Simulation summary

compound & symmetry & functional & remark & result & experimental value \\
\hline
ordered PbTe0.8Se0.2 & I4/mmm & derived from HSE06 and from an estimate of the branch point (r²SCAN+rVV10) & - & shifted branch point energy EBP above the conduction band edge -0.504 eV & - \\
V(100)–1L phosphorene interface & - & r²SCAN+rVV10 with HSE06 band edges & the sheet didn't stay whole; this method failed a lab check: a barrier's change between two contacts, against spectra & Schottky barrier height for electrons 1.22 eV; Schottky barrier height for holes 0.298 eV & - \\
GaN(10-10) [P6_3mc] with an Al(100) [Fm-3m] overlayer & - & r²SCAN+rVV10 & this method failed a lab check: work of separation & W_sep 2.08 J/m2 & - \\
CdTe(110) [F-43m] with a MgAg(110) [Pm-3m] overlayer & - & r²SCAN+rVV10 & - & shortest nearest-neighbour distance across the interface 2.76 Å; interface dipole Δ -0.224 eV & - \\
Bi2O2Te(101) [I4/mmm] with an YSi2(10-11) [P6/mmm] overlayer & - & r²SCAN+rVV10 & this method failed a lab check: work of separation & W_sep 0.765 J/m2 & - \\
Tl2PtCl6(110) [Fm-3m]/BaSnO3(110) [Pm-3m] heterojunction & - & r²SCAN+rVV10 with HSE06 band edges & - & hole barrier from Tl2PtCl6 into BaSnO3 0.149 eV; electron barrier from BaSnO3 into Tl2PtCl6 0.126 eV & - \\
Fm-3m VH2(111) on P63/mmc MoTe2(0001) & - & r²SCAN+rVV10 & this method failed a lab check: work of separation & W_sep 0.498 J/m2 & - \\
BaO(100) [Fm-3m] with a ZrO2(110) [Fm-3m] overlayer & - & r²SCAN+rVV10 & - & W_sep 1.23 J/m2; shortest nearest-neighbour distance across the interface 2.07 Å; interface dipole Δ 2.53 eV & - \\
Y3Ge4(001) [Cmcm] with an In(110) [I4/mmm] overlayer & - & r²SCAN+rVV10 & - & W_sep 1.48 J/m2; shortest nearest-neighbour distance across the interface 2.77 Å; work function of In minus that of Y3Ge4 1.13 eV & - \\
Ru2Si(001) [Pnma] with a Ta2C(0001) [P-3m1] overlayer, lattice match 4 & - & r²SCAN+rVV10 & - & W_sep 5.34 J/m2; shortest nearest-neighbour distance across the interface 2.44 Å; work function of Ta2C minus that of Ru2Si 0.342 eV & - \\
bilayer with InOCl on top of SnSe2 & - & r²SCAN+rVV10 with HSE06 band edges & this method failed a lab check: barrier for holes & hole barrier from SnSe2 into InOCl 2.21 eV & - \\
R-3m KPrTe2(0001) on P42/mnm TiO2(101) & - & r²SCAN+rVV10 with HSE06 band edges & 4f levels left out & hole barrier from KPrTe2 into TiO2 3.13 eV; electron barrier from TiO2 into KPrTe2 1.36 eV & - \\
Ia-3 Lu2O3(100) on P4/nmm BiOF(001) & - & r²SCAN+rVV10 with HSE06 band edges & - & hole barrier from Lu2O3 into BiOF 0.255 eV; electron barrier from BiOF into Lu2O3 1.77 eV & - \\
GaSb(100) [F-43m]/LaCuOS(001) [P4/nmm] heterojunction & - & r²SCAN+rVV10 with HSE06 band edges & - & hole barrier from GaSb into LaCuOS 0.739 eV; electron barrier from LaCuOS into GaSb -1.50 eV & - \\
GaAs(100) [F-43m] with a BeSe(100) [F-43m] overlayer & - & r²SCAN+rVV10 & - & shortest nearest-neighbour distance across the interface 2.17 Å & - \\
L12 Cu3Au & Pm-3m & r²SCAN & - & formation energy from the elements -0.04 eV/atom & formation enthalpy -26.8 kJ/mol (L12) \\